Computed values

HSE06 hybrid DFT run on CSe2 (Pnma) finished: computed band gap = 2.69 eV
PBEsol+SOC run on Ti5Ta (P-62m), -1.2% uniaxial strain along [0001] finished: computed band gap = 0.00 eV
MACE-MPA-0+D3(BJ) (machine-learned potential) run on AuH4WNTe4 (I-4) finished: volume = 20.2 Å³ per atom
r²SCAN+SOC run on LaY3Ag2 (P4/mmm), +3.6% uniaxial strain along [110] finished: volume = 28.2 Å³ per atom